Compound  Case  Functional  Remark  Result
4H-SiC(0001), with one H on each top Si atom, after replacing 12.2 H per nm² by I  0.98 nm² cell  r²SCAN+rVV10  a rebuilt layer, which a real surface needn't reach; from a provisional projection; on the hexagonally stacked one of this polytype's two terraces  mean ICOHP of the intact back bonds to C before the modification (surface Si bonded to 1 I of the added atoms) -7.02 eV; mean ICOHP of the intact back bonds to C after the modification (surface Si bonded to 1 I of the added atoms) -7.58 eV
C(100)-(2×1):H diamond, one H per dimer atom, loaded with 2.0 adsorbed HF per nm²  simulation cell with a 1.01 nm² cross-section parallel to the surface  r²SCAN+rVV10  a rebuilt layer, which a real surface needn't reach; from a provisional projection  mean ICOHP of the intact back bonds to C before the modification (surface C bonded to 1 F of the added atoms) -10.07 eV; mean ICOHP of the intact back bonds to C after the modification (surface C bonded to 1 F of the added atoms) -10.39 eV